compound & space group & case & measured & method & remark & result \\
\hline
ScGaAl2P4 & P4/mmm & under +3% of biaxial strain in the (001) plane & - & r²SCAN & - & average DOS within approximately ±0.4 eV of the Fermi level 0.236 states/eV per atom \\
CrWGe2Si2 & Amm2 & - & - & GGA-PBEsol & - & average DOS within approximately ±0.4 eV of the Fermi level 0.254 states/eV per atom \\
AlBaSi & P-6m2 & lanthanum substitutional on barium, site fraction 1/8 & - & revTPSS & - & average DOS within approximately ±0.4 eV of the Fermi level 0.496 states/eV per atom \\
MoSi3C4 & P3m1 & neutral carbon vacancy defect (site 3 of 4), supercell of 32 atoms & - & rev-vdW-DF2 & - & average DOS within approximately ±0.4 eV of the Fermi level 0.349 states/eV per atom \\
Y2AlSi2 & Immm & In substituting for Al, 25% In & - & SCAN & - & average DOS within approximately ±0.4 eV of the Fermi level 0.387 states/eV per atom \\
CrMoSi4 & C2/m & - & - & GGA-PBEsol & - & average DOS within approximately ±0.4 eV of the Fermi level 0.158 states/eV per atom \\
Nb2WCN2 & P3m1 & neutral Nb vacancy (next to 3 C and 3 N), 24-atom cell & - & r²SCAN & - & average DOS within approximately ±0.4 eV of the Fermi level 0.195 states/eV per atom \\
FeCuOSe & P3m1 & - & - & r²SCAN & not the ground state & average DOS within approximately ±0.4 eV of the Fermi level 0.565 states/eV per atom; near-EF spin polarization -52.03 %; largest local spin magnetic moment μ_spin 3.448 μ_B \\
Sn2CuAu & P-3m1 & mercury substitutional on gold, with 11.1% mercury & - & GGA-PBE & doubtful: differences from other cells or methods may come from unequal k-meshes, smearings or other settings & average DOS within approximately ±0.4 eV of the Fermi level 0.345 states/eV per atom \\
Ni4PdMnCo6Fe4 & Fmmm & - & - & r²SCAN & - & average DOS within approximately ±0.4 eV of the Fermi level 0.688 states/eV per atom; near-EF spin polarization -60.36 %; largest local spin magnetic moment μ_spin 3.510 μ_B \\
α-tin monoxide & - & indium substitutional on tin, with 12.5% indium & - & r2SCAN+D3(BJ) & - & average DOS within approximately ±0.4 eV of the Fermi level 0.104 states/eV per atom \\
FeB-type titanium monosilicide & - & scandium substitutional on titanium, with 6.25% scandium & - & RPBE & - & average DOS within approximately ±0.4 eV of the Fermi level 0.436 states/eV per atom \\
Ti4GeSi7 & C2 & - & - & GGA-PBE & - & average DOS within approximately ±0.4 eV of the Fermi level 0.355 states/eV per atom \\
NbWSSe3 & Pmm2 & - & - & r2SCAN+rVV10+SOC & doubtful: the cells may differ in a second way, such as a distortion that only some of them made, so their differences needn't come from the stated change & average DOS within approximately ±0.4 eV of the Fermi level 0.380 states/eV per atom \\
Ru2LaP2 & I4/mmm & selenium substitutional on phosphorus, site fraction 1/10 & - & GGA-PBEsol & - & average DOS within approximately ±0.4 eV of the Fermi level 0.515 states/eV per atom \\
Al2Cu & C2/m & neutral C interstitial, 36-atom cell & - & GGA-PBE & - & average DOS within approximately ±0.4 eV of the Fermi level 0.342 states/eV per atom \\
Sr2HfRuO6 & I4/m & N substituting for O (4-fold site), 8.33% N & - & GGA-PBEsol & - & average DOS within approximately ±0.4 eV of the Fermi level 0.360 states/eV per atom; near-EF spin polarization -34.30 %; total spin magnetic moment of the cell 1.244 μ_B; largest local spin magnetic moment μ_spin 1.351 μ_B \\
Ni9PtMn2 & P4/mmm & - & - & GGA-PBEsol & - & average DOS within approximately ±0.4 eV of the Fermi level 1.244 states/eV per atom; near-EF spin polarization -26.98 %; largest local spin magnetic moment μ_spin 3.225 μ_B \\
AlMg & P2/m & lithium substitutional on magnesium (13-fold site), with 5.56% lithium & - & GGA-PBEsol & - & average DOS within approximately ±0.4 eV of the Fermi level 0.415 states/eV per atom \\
GaTlAu & Imma & - & - & PBE+D3(BJ) & - & average DOS within approximately ±0.4 eV of the Fermi level 0.336 states/eV per atom \\
L21 GaMnCo2 & - & - & ordered moment = 3 μB (L21, for Mn) & GGA-PBE & - & average DOS within approximately ±0.4 eV of the Fermi level 0.638 states/eV per atom; near-EF spin polarization 57.64 %; largest local spin magnetic moment μ_spin 2.647 μ_B \\
rutile rhodium dioxide & - & neutral interstitial hydrogen, supercell of 24 atoms & - & GGA-PBE & - & average DOS within approximately ±0.4 eV of the Fermi level 0.535 states/eV per atom \\
WMoTe4 & Pmn21 & - & - & LDA & - & average DOS within approximately ±0.4 eV of the Fermi level 0.340 states/eV per atom \\
Ir2TaZrSi2 & Pmn2_1 & neutral zirconium vacancy defect, supercell of 24 atoms & - & r²SCAN & - & average DOS within approximately ±0.4 eV of the Fermi level 0.514 states/eV per atom \\
CaN2 & I4/mmm & C substituting for N, 1 in 16 & - & r²SCAN & - & average DOS within approximately ±0.4 eV of the Fermi level 0.438 states/eV per atom \\
Ta2HfGe6 & C222 & - & - & LDA & - & average DOS within approximately ±0.4 eV of the Fermi level 0.283 states/eV per atom \\
GeSi3C6 & Cm & - & - & r²SCAN & - & average DOS within approximately ±0.4 eV of the Fermi level 0.112 states/eV per atom \\
Ni11Ge2Te4 & P4mm & sulfur substitutional on tellurium (site 4 of 4), with 12.5% sulfur & - & PBE+D3(BJ) & - & average DOS within approximately ±0.4 eV of the Fermi level 0.649 states/eV per atom \\
Ni9PtCoFe & P3m1 & - & - & LAK & - & average DOS within approximately ±0.4 eV of the Fermi level 0.761 states/eV per atom; near-EF spin polarization -63.20 %; largest local spin magnetic moment μ_spin 3.273 μ_B \\
Al5CuMoTa & P4/mmm & gallium substitutional on aluminum (next to 6 Al, 2 Cu, 2 Mo and 2 Ta), site fraction 1/20 & - & revTPSS & - & average DOS within approximately ±0.4 eV of the Fermi level 0.356 states/eV per atom \\
NiH (nickel hydride) & Fm-3m & - & - & AM05 & - & average DOS within approximately ±0.4 eV of the Fermi level 0.549 states/eV per atom \\
Al3Cu2 & P-3m1 & zinc substitutional on aluminum (11-fold site), (0001)-oriented, in-plane biaxial strain of +1.6%, 1 of 27 sites doped & - & LDA & - & average DOS within approximately ±0.4 eV of the Fermi level 0.284 states/eV per atom \\